Computed values

According to PET-OMat-S (machine-learned potential), MnFe₂Ni₃ (P2/m) has a K0 of 119 GPa.
At the r2SCAN+D3(BJ) level, a two-dimensional structure of BiIr₂NbS₈ (Pmn2₁) (layer number N = 1) (remark: doubtful) shows a conduction band minimum below the vacuum level of 5.7 eV.
According to HSE06 hybrid DFT, a two-dimensional structure of Mo₃Se₄S₂ has an ionisation energy of 5.9 eV.
At the DFT (PBEsol) level, SnGeCSi₅ (Cm) shows an E_form of 0.3 eV atom⁻¹.
At the DFT (PBE) level, the (001) surface plane of baddeleyite-type TiO₂ (d_slab = 10.0 Å) shows a surface energy σ of 0.5 J/m2. Experiment gives TiO2 (rutile, P42/mnm) a mean surface energy of 2.2 J/m² (calorimetry).
At the HSE06 hybrid DFT level, Nb_Hf in Li₂HfO₃ (C2/m) (doped with 25% niobium) shows a theoretical widest gap in the density of states around EF of 3.456 eV and a theoretical gap between the highest occupied and lowest unoccupied levels of 1.606 eV.
According to vdW-DF-cx, BiAs (C2/m) (remark: doubtful) has a density of states within about 0.2 eV of the Fermi energy of 0.085 states/eV per atom.
At the DFT (PBEsol) level, Co₂HfSi₂ (I4/mmm) shows a volume per atom of 13 A^3/atom.
At the PET-OMat-S (machine-learned potential) level, CoZn (P6/mmm) shows a volume per atom of 15 A^3/atom.
According to DFT (PBEsol), LaTeF (P4/nmm) has a lattice parameter a of 4.252 angstrom, a cell parameter along the c axis of 7.540 angstrom, a calculated density of 6.955 g/cm^3, an average distance from each atom to its closest neighbor of 2.809 angstrom and a minimum atomic pair distance r_min of 2.593 angstrom.
At the HSE06 hybrid DFT level, Al_Si (site 1 of 4) in GeSi₂N₄ (Pm) (sublattice concentration 1/8) shows a theoretical widest gap in the density of states around EF of 4.358 eV, a theoretical gap between the highest occupied and lowest unoccupied levels of 0.000 eV and a maximum local spin moment of 0.263 Bohr magnetons.
According to PBEsol+D3(BJ), the (100) surface of theta-Al2Cu (I4/mcm) (12.0 Å film) (remark: doubtful) has a density of states within about 0.2 eV of the Fermi energy of 0.367 states/eV per atom.